DFT results

r²SCAN predicts that trigonal Ir₂YO₆ (#162) has a volume of 12.5 Å³ per atom.

r²SCAN gives tetragonal Cu₄Ru₂Ba₂As₃P₂ (#139) a volume of 19.2 Å³ per atom.